DFT results

| compound | space group | system | functional | remark | result | measured |
|---|---|---|---|---|---|---|
| B2 TiOs | Pm-3m | - | PW91 | - | DOS near E_F (about ±0.2 eV) 0.193 states/eV per atom; average v_F 7.517 10⁵ m/s | - |
| rhombohedral GaInO3 | R32, #155 | (0001)-plane biaxial strain: +1%, cell clamped out of plane | DFT (PBEsol) | - | theoretical band gap 1.4 eV | unstrained GaInO3 (β-Ga2O3 type, C2/m): band gap = 3.3 eV (approximate) |
| GeS | F-43m | - | rVV10 | - | energy difference ΔE vs. the rock salt (B1) structure 267.7 meV/atom | - |
| Zn3Ge3As4F4 | Imm2 | - | SevenNet-l3i5 (machine-learned potential) | doubtful: it relaxed to a cell whose proportions differ from the given one's by over 8%; without LO-TO splitting | highest Γ-point phonon frequency 354 cm^-1 | - |